First-principles data

[PBEsol+DMFT] TaNbPd in P4/nmm, -1.5% (001) biaxial strain: maximum PM-phase persistent d-shell moment = 0.052 μ_B, max. instantaneous d moment = 1.725 μ_B, m*/m_band = 1.050
[PBEsol+DMFT] Mn₅Pt₂PdNi₂ in P4/mmm: maximum PM-phase persistent d-shell moment = 3.915 μ_B, max. instantaneous d moment = 4.022 μ_B
[PBEsol+DMFT] D03 Fe₃Ge: maximum PM-phase persistent d-shell moment = 2.352 μ_B, max. instantaneous d moment = 2.608 μ_B
[PBEsol+DMFT] Zr₃Ti₃Sn₂Ge in P6̄2m: maximum PM-phase persistent d-shell moment = 0.148 μ_B, max. instantaneous d moment = 1.649 μ_B, m*/m_band = 1.140
[PBEsol+DMFT] α-Sr₂VO₄ in I4/mmm: maximum PM-phase persistent d-shell moment = 0.688 μ_B, max. instantaneous d moment = 1.577 μ_B, m*/m_band = 2.157
[PBEsol+DMFT] MnAu₅ in Pmmn: maximum PM-phase persistent d-shell moment = 3.910 μ_B, max. instantaneous d moment = 3.990 μ_B
[PBEsol+DMFT] LaRh₂O₆ in P3̄1m, +1.2% (101̄0) biaxial strain: maximum PM-phase persistent d-shell moment = 0.603 μ_B, max. instantaneous d moment = 1.502 μ_B, m*/m_band = 1.528
[PBEsol+DMFT] ScIrCoGe in F-43m, at 20 GPa: maximum PM-phase persistent d-shell moment = 0.666 μ_B, max. instantaneous d moment = 1.469 μ_B, m*/m_band = 2.113
[PBEsol+DMFT] 1T-NbTe2 in P-3m1: maximum PM-phase persistent d-shell moment = 0.221 μ_B, max. instantaneous d moment = 1.774 μ_B, m*/m_band = 1.149
[PBEsol+DMFT] Sc4TiCd5 in P4/mmm, -1% biaxial strain in the (110) plane: maximum PM-phase persistent d-shell moment = 0.791 μ_B, max. instantaneous d moment = 1.906 μ_B, m*/m_band = 1.216
[PBEsol+DMFT] MnB in Cmcm, +2% (001) biaxial strain: maximum PM-phase persistent d-shell moment = 1.157 μ_B, max. instantaneous d moment = 2.201 μ_B, m*/m_band = 2.768
[PBEsol+DMFT] Fe₆AlGe in P4/mmm: maximum PM-phase persistent d-shell moment = 1.707 μ_B, max. instantaneous d moment = 2.287 μ_B
[PBEsol+DMFT] YMnFeSi₂ in F222: maximum PM-phase persistent d-shell moment = 1.933 μ_B, max. instantaneous d moment = 2.568 μ_B
[PBEsol+DMFT] WCrSi₃C₅ in P3m1: maximum PM-phase persistent d-shell moment = 1.357 μ_B, max. instantaneous d moment = 2.259 μ_B, m*/m_band = 3.119
[PBEsol+DMFT] Fe₄CoPdAu₂ in I4/mmm: maximum PM-phase persistent d-shell moment = 2.510 μ_B, max. instantaneous d moment = 2.736 μ_B
[PBEsol+DMFT] CaCoZn₃ in Pm3̄m: maximum PM-phase persistent d-shell moment = 0.090 μ_B, max. instantaneous d moment = 1.246 μ_B, m*/m_band = 1.124
[PBEsol+DMFT] HfZrFe₄ in P3̄m1: maximum PM-phase persistent d-shell moment = 0.976 μ_B, max. instantaneous d moment = 2.053 μ_B, m*/m_band = 2.184
[PBEsol+DMFT] RuRhCo in P3m1: maximum PM-phase persistent d-shell moment = 0.990 μ_B, max. instantaneous d moment = 1.732 μ_B, m*/m_band = 1.933
[PBEsol+DMFT] Hf₃Zr₆Ti₃Fe₂Se₄ in P31m, external pressure of 3 GPa: maximum PM-phase persistent d-shell moment = 0.253 μ_B, max. instantaneous d moment = 1.770 μ_B, m*/m_band = 1.160
[PBEsol+DMFT] FeCu₇ in Fm3̄m, at the lattice parameters of FeIr₇: maximum PM-phase persistent d-shell moment = 2.698 μ_B, max. instantaneous d moment = 2.807 μ_B
[PBEsol+DMFT] RuCo₂NiAl₂ in P3m1, external pressure of 5 GPa: maximum PM-phase persistent d-shell moment = 0.341 μ_B, max. instantaneous d moment = 1.431 μ_B, m*/m_band = 1.607
[PBEsol+DMFT] WNi₄Al₃ in I4/mmm, uniaxial [001] strain of -1%: maximum PM-phase persistent d-shell moment = 0.042 μ_B, max. instantaneous d moment = 0.988 μ_B, m*/m_band = 1.167
[PBEsol+DMFT] TaMnNiRh in I4̄m2, +1.5% [001] uniaxial strain, lateral dimensions fixed: maximum PM-phase persistent d-shell moment = 2.580 μ_B, max. instantaneous d moment = 3.003 μ_B
[PBEsol+DMFT] FeCoAl in P3m1: maximum PM-phase persistent d-shell moment = 2.350 μ_B, max. instantaneous d moment = 2.624 μ_B
[PBEsol+DMFT] Fe₄CuAl₅ in P4/mmm: maximum PM-phase persistent d-shell moment = 0.648 μ_B, max. instantaneous d moment = 1.749 μ_B, m*/m_band = 1.637
[PBEsol+DMFT] CuCr₅Se₈ in F4̄3m: maximum PM-phase persistent d-shell moment = 3.826 μ_B, max. instantaneous d moment = 3.997 μ_B
[PBEsol+DMFT] NiAgAl2 in Imm2: maximum PM-phase persistent d-shell moment = 0.061 μ_B, max. instantaneous d moment = 0.948 μ_B, m*/m_band = 1.157
[PBEsol+DMFT] CoPdNi3 in Imm2, +2.4% uniaxial strain along [001], other dimensions held: maximum PM-phase persistent d-shell moment = 1.577 μ_B, max. instantaneous d moment = 1.870 μ_B, m*/m_band = 3.432
[PBEsol+DMFT] Ni₈AgAu₃ in P6̄m2: maximum PM-phase persistent d-shell moment = 0.488 μ_B, max. instantaneous d moment = 1.033 μ_B, m*/m_band = 3.058
[PBEsol+DMFT] Ta₂Co₂Ag in P4/mbm: maximum PM-phase persistent d-shell moment = 0.144 μ_B, max. instantaneous d moment = 1.437 μ_B, m*/m_band = 1.189
[PBEsol+DMFT] LaVGeN in P4/nmm, at the lattice parameters of LaNiGeN: maximum PM-phase persistent d-shell moment = 0.431 μ_B, max. instantaneous d moment = 1.957 μ_B, m*/m_band = 1.333
[PBEsol+DMFT] CaNi₃Si₂ in P6/mmm, -1% (101̄0) biaxial strain: maximum PM-phase persistent d-shell moment = 0.055 μ_B, max. instantaneous d moment = 0.953 μ_B, m*/m_band = 1.139